Calculated properties

| crystal | space group | case | method | distance from Ni to O (the 2 nearest O) [Å] | distance from Ni to Mg (the 2 nearest Mg) [Å] |
|---|---|---|---|---|---|
| MgO (magnesium oxide) | Fm-3m | Ni interstitial defect (Niᵢ), neutral charge state | r2SCAN | 1.80 | 2.05 |